Calculated properties

Within r²SCAN+rVV10, KAuS (potassium gold sulfide) [Cmcm] (remark: without LO-TO splitting) is found to have a highest optical phonon frequency at Γ of 331 cm^-1.
Zn₂Be₃SiP₂ [Imm2] was studied in r2SCAN meta-GGA, where its calculated density equals 3.45 g cm⁻³, its cohesive energy equals 3.27 eV per atom and its total DOS at the Fermi energy equals 0.052 per eV per atom.